Calculated properties

[r²SCAN] Al1 C1 Hf3 (Cmcm), nitrogen substitutional on carbon (NC), 1/6 substitution: electronic density of states near the Fermi level (within about 0.4 eV) = 0.490 states/eV per atom
[GFN1-xTB (tight binding)] SnGe11Si4 (P1), neutral Si vacancy (site 2 of 4), 32-atom cell: electronic density of states near the Fermi level (within about 0.4 eV) = 0.259 states/eV per atom